Calculated properties

InGaZnO4 [P2/m], Li on Zn's site next to Sn on In's site, with its cations ordered, on the In site with 6 O neighbours at a mean 2.19 Å, net spin 1 μB at charge +1 and 0 μB at charge 0, in a metastable form at charge +1 / DD-r2SCAN + one-dimensional multiphonon theory with HSE06 coupling (remark: the pair isn't bound at some charges; from an extrapolated curve; near or past the s-wave limit, so it only shows fast capture; such values missed their lab check badly, and real capture can be far faster) / direct multiphonon capture cross-section at 300 K (hole capture at charge 0) 2.1e-14 cm²
substitutional Au on the Si site near the interface in the HfO2/SiO2/Si0.75Ge0.25(001) stack, Si0.75Ge0.25 strained to Si, 3.0 Å into the Si0.75Ge0.25 from interface 1, its upper (001) face against SiO2 / HSE06 (remark: one site in one model) / transition level above valence band of Si0.75Ge0.25 (0/-1) 0.24 eV
isolated slab with 8 metal-atom layers built from bulk P42/nmc ZrO2 in the (100) orientation, hkl in the 3.6 × 3.6 × 5.2 Å cell setting, O → 2 F substitution at a coverage of 2 per 37 Å² on each surface / r2SCAN+rVV10 (remark: not checked against measurements; it may have no barrier to the lower form; only metastable) / surface energy (mean of both faces, relative to the crystal and free HF and H2O at 0 K) -0.31 J/m2 / energy relative to the bulk monoclinic (P21/c) phase and free HF and H2O at 0 K -30.0 meV per cation / energy above the lowest structure found for this film 25 meV per cation / magnitude of the difference between its faces' vacuum levels 0.00 eV
the reaction CH4* → CH3* + H* on Al-terminated γ-TiAl(110) precovered with 10.2 CH3 per nm², 1.37 nm² cell / optB88-vdW//rev-vdW-DF2 (remark: the same calculation in rev-vdW-DF2 missed its lab check on clean surfaces' barriers; the layer has a lower arrangement that the search missed; the surface itself rearranges; counts from the reactant's rearranged layer; may include a further rebuilding of the surface) / energy of the transition state relative to the gas-phase reactant 2.17 eV / energy of the transition state less that on the clean surface, both relative to the gas 0.75 eV
ZB GaAs, tin atom occupying a gallium lattice site neighboring a carbon atom occupying an arsenic lattice site (SnGa–CAs), charge 0, C3v symmetry, local vibrational mode: the 2nd highest of 2, mainly a stretch of Sn-C / r2SCAN / share of the mode's kinetic energy (on the defect's C) 0.95 / share of the mode's kinetic energy (on a Sn 2.22 Å from the defect's C) 0.03 / angle of the motion from a ⟨111⟩ direction (for the defect's C) 1 degrees
(0001) slab in vacuum with 6 cation layers cleaved from bulk wurtzite ZnO (space group P6_3mc), 2×2 supercell, 4 NH2⁻ adsorbed on the positive surface and as many H⁺ on the negative surface per 36 Å² cell / r2SCAN+rVV10 (remark: not checked against measurements; some molecules are loosely bound and turn easily; sensitive to the arrangement of H) / vacuum level at the polarization's positive face minus that at its negative face -0.12 eV
silicon-doped Hf0.75Zr0.25O2, monoclinic P21/c polymorph, 3.12% cation-site doping, stress-free, Hf23Zr8SiO64 SQS supercell, one configuration / r2SCAN+rVV10 / density 8.883 g/cm³ / effective polar phonon frequency 349 cm-1
o-Hf0.5Zr0.5O2 (Pca2_1) anion-codoped with N (3.12% of the anion sites) and F (3.12% of the anion sites), unstressed, one Hf16Zr16O60N2F2 special quasi-random structure, single-domain, long axis labelled 1, positive 3 along the polarization relative to the fluorite parent phase / HSE06 (remark: not checked against measurements) / piezoelectric constant e33 -1.07 C/m² / piezoelectric constant e31 -1.81 C/m² / piezoelectric constant e32 -1.46 C/m² / piezoelectric constant e15 -0.32 C/m² / piezoelectric constant e24 0.53 C/m²
polar o-Hf0.5Zr0.5O2 with 6.25% of the cations replaced by Tb and 1.56% of the O sites left vacant as compensation, zero stress, single Hf15Zr15Tb2O63 SQS, homogeneous polarization switching via Pbcm, O ions crossing the cation planes / r2SCAN+rVV10 (remark: this method missed its lab check; real films switch at far lower fields) / intrinsic coercive field from the path's steepest slope (forward) 17.1 MV/cm / intrinsic coercive field from the path's steepest slope (backward) 15.9 MV/cm
O vacancy with 2 H atoms added near the interface between HfO2 and GaN(0001), 0.8 Å into amorphous HfO2 from interface 1 (Ga face, (0001), of GaN) / HSE06 (remark: one site in one model; the passivant doesn't stay bonded at the defect; includes a wider rearrangement of the stack; this method missed its lab check) / transition level above valence band of GaN (+4/+2) 1.11 eV
surface reaction CH3OH(ads) → CH2OH(ads) + H(ads) on Cp-covered Mo(321) (2.4 Cp nm⁻²), periodic surface cell of 1.67 square nanometres / harmonic transition-state theory on optB88-vdW//rev-vdW-DF2 (remark: the same calculation in rev-vdW-DF2 missed its lab check on clean surfaces' barriers; the layer has a lower arrangement that the search missed) / log10 of the forward rate constant in s⁻¹ (200 °C) 4.3 / log10 of the forward rate constant in s⁻¹ (300 °C) 5.7 / log10 of the forward rate constant in s⁻¹ (400 °C) 6.6 / log10 of the backward rate constant in s⁻¹ (300 °C, per site at unit coverages) 3.2
Al4Sb3As [P-43m], silver atom occupying an aluminum lattice site (AgAl), alloy with an ordered atomic arrangement / DD-RSH-CAM / zero phonon line (electron capture at charge -1) 0.53 eV / relaxation energy (electron capture at charge -1) 0.14 eV / mean phonon energy (electron capture at charge -1) 28 meV / lower bound on the Huang Rhys factor (electron capture at charge -1) 5.2 / classical barrier to nonradiative capture (electron capture at charge -1) 0.26 eV / emission peak if radiative (electron capture at charge -1) 0.38 eV
copper on Al sites in the RuAl(110) / Ta-terminated WC-type TaN(0001) coincidence interface, one impurity atom per 1.51 nm², near-coincidence match of 6:10 surface cells, in-plane rotation 24.7°, misfit accommodated by straining TaN 1.6% and -0.5% / r2SCAN (remark: not checked against measurements; an idealized interface, with no sites tried inside the TaN; the host has moments that may be an artifact; its electronic state is unsure; may not be fully relaxed; the conductor would break within itself first) / free-surface segregation energy from a substitutional site in bulk RuAl (negative if bound) (solute on the RuAl fracture surface) -0.26 eV
amorphous SiOₓ with x = 1.5 (modelled as Si44O66), one NH3 molecule, at one cell's bottleneck, in a ring of 8 Si and 7 O atoms, centred 1.72 Å from the nearest atom of the undisturbed glass, closest contact H to O 1.90 Å / transition-state theory on r2SCAN+rVV10 (remark: not checked against measurements; the glass is a bond-switching model; may hold only below about 10^3 Pa; for the intact gas, which may also react with the glass; uncertain by an order of magnitude or more; a real film may be far more permeable) / log10 of the permeability in mol/(m s Pa) (that cell's, dilute gas, 25 °C) -29.2
the reaction Sc(acac)3(g) + SiH3N(CH3)2(g) → ScSi(s) + 9/4 CH3C(O)CHCCH2(g) + CH3NCH2(g) + 15/4 CO(g) + 23/4 H2(g), acac: acetylacetonate / rev-vdW-DF2 (remark: this method missed its lab check, putting depositions too far uphill) / electronic reaction energy 16.16 eV / reaction free energy with each gas at 1 bar (200 °C) 7.10 eV / reaction free energy with each gas at 1 bar (300 °C) 5.51 eV / reaction free energy with each gas at 1 bar (400 °C) 3.93 eV
initially clean anatase TiO2(001) after adsorption of 0.8 HBr/nm², in-plane supercell area: 1.28 nm2 / HSE06//r2SCAN+rVV10 (remark: a rebuilt layer, which a real surface needn't reach; the starting surface has a lower form) / shift of the vacuum level from the unmodified surface (against the potential deep in the slab) 0.60 eV
diffusion of the pair of substitutional Ti and a vacancy on Al sites along the Σ3 (111)[1-10] symmetric tilt grain boundary in CsCl-type IrAl / PBEsol (remark: not checked against measurements) / migration barrier (along [1-10]) 1.82 eV / migration barrier (along [11-2]) 1.82 eV / migration barrier in the easiest direction minus the bulk's -1.76 eV / migration barrier in the easiest direction minus the bulk's, plus the segregation energy -0.92 eV
a-Si3N4 (NH2 areal density = 4.3 nm⁻², NH areal density = 4.3 nm⁻²), etch step (*N)2(*NH)SiF + HF(g) + NH3(g) → (*N)2SiF2 + *NH2 + NH3(g) (HF breaking the Si-N back bond (to *NH), with NH3 as the proton's relay), site: Si, initial bonds: F 1.61 Å, N 1.70 Å, N 1.78 Å, N 1.82 Å, bond broken: 1.70 Å, cell area: 1.16 nm² / r2SCAN+rVV10 (remark: one patch of a glass that a learned potential made; one site of one small amorphous model; other bonds change too; the saddle covers only a later part of the step; the saddle may be that of another motion; the surface is metastable, as it has a lower form; so low a frequency is only rough) / lower bound on the transition state's imaginary frequency 67 cm-1
amorphous indium gallium zinc oxide with an atomic ratio of In:Ga:Zn = 2:3:1, O atom (bonded to 3 In; 2.86 Å from the defect) at an O vacancy (charge 0; the missing O was bonded to 1 In and 2 Ga; nearest metals In at 1.6 Å, Ga at 1.8 Å, Ga at 2.1 Å, In at 2.9 Å and In at 3.6 Å) / r2SCAN (remark: not checked against measurements; a learned potential made the glass; with the core hole its sign may differ) / initial-state O 1s binding-energy shift (relative to its element's mean in the defect-free film) -0.63 eV / initial-state O 1s binding-energy shift (relative to the same atom without the defect) -0.29 eV
amorphous InZnO_x (In/Zn = 2/1), O atom (bonded to 2 In and 2 Zn at 1.93 to 2.24 Å), pristine structure from quench run 6 / LAK on r2SCAN geometries (remark: such values missed their lab check; a learned potential made the glass) / quadrupole coupling C_Q of ¹⁷O 3.65 MHz
Si(100)-2×1 surface saturated with H–Si–Si–OH dimers, all oriented the same way within a row, Ti atom (bonded to 4 O, and to O of the surface) of intact adsorbed Ti(OMe)4, surface coverage 0.85 nm⁻² / r2SCAN on r2SCAN+rVV10 geometries (remark: the surface is metastable, as it has a lower form; at best metastable, as a reacted form is lower; less sure, as electrons probably drifted into a level that the hole pulls down) / Bader charge of Ti (with the core hole, counting its charge) 2.02 e / adsorbate's gain of Bader electrons with the core hole (which overstates the charge transfer) 0.17
reaction HCOOH* → HCO* + OH* on Rh(211) precovered with 1.7 hfac per nm², 1.78 nm² cell, hfac: hexafluoroacetylacetonate / optB88-vdW//rev-vdW-DF2 (remark: not checked against measurements; the layer has a lower arrangement that the search missed; the search may have missed a lower arrangement of the layer) / reaction energy (each species adsorbed separately) -0.45 eV
hydroxylated monoclinic HfO2(-111), with 2.3 terminal OH and 2.3 bridging OH per nm², C atom (in C4H12N2Zr; bonded to 3 H and N; one of 4 alike) of the adsorbed product of the step O-H* + O-Zr(NMe2)3* → (O)2Zr(NMe2)2* + HNMe2 (earlier: Zr(NMe2)4 binds at O-H and loses NMe2 as HNMe2), coverage 0.76 per nm² / PBEsol ΔSCF on r2SCAN+rVV10 geometries (remark: its lab check passed, but had no case like this; the product may have lower forms) / core-level C 1s binding energy (from the vacuum level of the adsorbate-free surface, calibrated to one measured line) 290.45 eV
OH-terminated α-cristobalite SiO2(101) with 4.9 single Si-OH groups per nm², band of the skeletal bend at Ru bonded to six C and O (mixed with the skeletal bend at C bonded to O and Ru; skeletal bend at CH bonded to two C and Ru; one mode per cell) at the reacting site after the step Ru(chd)(CO)3 → Ru(chd)(CO)2* + CO (chd = 1,3-cyclohexadiene), slab model with a cell area of 1.6 nm² / rev-vdW-DF2 (remark: not checked against measurements; the product may have lower forms) / infrared intensity (per cell, field normal to the surface) 7.9 km/mol